## InAlP2 (P-4m2), interstitial H
DD-RSH-CAM results
distance between H and its nearest neighbor P in the +1 charge state: 1.43 Å
distance between H and its nearest neighbor Al in the -1 charge state: 1.84 Å